crystal & case & theory & remark & XPS chemical shift of Co 2p3/2 from the substrate component [eV] & ΔBE_initial(Co 2p3/2) vs. substrate peak [eV] & final-state component of the Co 2p3/2 CLS (referenced to the substrate line) [eV] \\
\hline
bare Co(0001) surface & surface Co atom (bonded to 9 Co, and to F of the adsorbate; 0.2 Å above the adsorbate-free surface's top heavy atom; one of 2 alike) beside intact adsorbed HfF4, coverage 1.19 per nm² & r²SCAN ΔSCF on r²SCAN+rVV10 geometries & its lab check passed, but had no case like this; about the mean of a spin-split line & -0.09 & -0.10 & 0.01 \\